## barium strontium bismuth oxide (Ba₂Sr₂Bi₂O) [I4/mmm, #139]
HSE12+SOC results
hole mass (harmonic mean over directions): 0.187 m_e
shear modulus (Hill average): 22.62 GPa
Young's modulus (Hill average): 56.41 GPa
elastic constant C11: 76.29 GPa
elastic constant C12: 17.23 GPa
elastic constant C13: 22.78 GPa

## FeKO₆Cl [P312, #149]
TM results
magnetic moment: 0.2 μB/atom

## Ga₃BN₂P₂ [P3m1, #156]
HSE06 results
density of states within about 0.2 eV of the Fermi level: 0.037 states/eV per atom
shear modulus (Hill average): 85.66 GPa
Young's modulus (Hill average): 213.9 GPa
elastic constant C11: 257.6 GPa
elastic constant C12: 81.40 GPa
elastic constant C13: 62.46 GPa

## aluminum bromide (AlBr₂) [C2/m, #12], on the lattice of GaBr2
rVV10 results
remark: doubtful: it relaxed to a cell whose proportions differ from the given one's by over 8%; without LO-TO splitting
highest zone-center phonon: 456 cm-1